Computed values

CuInHfSe4 (Imma) / PBEsol0 / computed max. energy gap near EF 1.446 eV / computed electronic gap between occupied and empty levels 1.446 eV
Sr2InTaO6 (C2/m), neutral V_Sr defect, 30-atom supercell, referenced to the pure elements / r²SCAN / formation energy E_f 9.84 eV